First-principles data

Be2 Cd1 Se3 (Fdd2, no. 43), As_Se center by r2SCAN, against HSE06's band edges → defect's deepest level, from the nearer band edge 0.98 eV, dopant acceptor level above the valence-band top 0.98 eV
O6 Rh1 Sc3 (R-3, no. 148), V_Rh center by r2SCAN, against HSE06's band edges → defect's deepest level, from the nearer band edge 1.11 eV
CaSi2O5 (P-1), interstitial F by r2SCAN, against HSE06's band edges → defect's deepest level, from the nearer band edge 2.29 eV, defect's acceptor level, above the valence-band top 2.29 eV
Hg1 Mg3 Te4 (P-43m, no. 215), Fe_i center by r2SCAN+rVV10, against HSE06's band edges → defect's deepest level, from the nearer band edge 0.88 eV